1. one V atom on free-standing graphene with a hexavacancy (one ring removed): rev-vdW-DF2 on r²SCAN+rVV10 geometries (remark: the same calculation in r2SCAN+rVV10 missed its lab check) adsorption energy at the most stable site, relative to the isolated atom (positive = bound) 8.19 eV, ΔE_min (ref. adatom on pristine sheet) -6.92 eV
2. copper in Fm-3m, cubic, interstitial-substitutional B-S pair (S on the Cu site), 108-site supercell, pair distance 3.45 Å, no shared host neighbors, B coordinated to 6 Cu: RPBE on rescaled r²SCAN geometries (remark: not checked against measurements; the lone B has another site of nearly the same energy) E_b (positive if bound) 0.059 eV
3. Bi adatom on a free-standing 1H-MoSe2 monolayer containing a single top-layer Se vacancy: rev-vdW-DF2 on r²SCAN+rVV10 geometries (remark: the same calculation in r2SCAN+rVV10 missed its lab check) adsorption energy at the most stable site, relative to the isolated atom (positive = bound) 3.29 eV, ΔE_min (ref. adatom on pristine sheet) -2.89 eV
4. one N atom on free-standing pristine graphene: RPBE-D3(0) on r²SCAN+rVV10 geometries (remark: barely checked against measurements) E_b (most stable site, vs. free atom, positive when bound) 0.65 eV, energy relative to ½ N2 (at its deepest site) 4.38 eV